Formula, Case, Method, Remark, Transition-state energy referenced to the vapour-phase reactant [eV]
reaction Ru(cymene)(tmm)* → Ru(CH2C(CH)CH2)(cymene)* + H* on Ru(0001) precovered with 7.5 CO per nm², "1.59 nm² cell, cymene: p-cymene, tmm: trimethylenemethane", rev-vdW-DF2, this method missed its lab check on clean surfaces' barriers; a lower path may have been missed; any barrier to entering the layer is left out, -1.51
the reaction chd* → cyclo[CH2CHCHCHCHCH]* + H* on Ir(111) precovered with 2.5 Me-amd per nm², "1.61 nm² cell, Me-amd: N,N'-dimethylacetamidinate, chd: 1,3-cyclohexadiene", rev-vdW-DF2, this method missed its lab check on clean surfaces' barriers; any barrier to entering the layer is left out, -0.90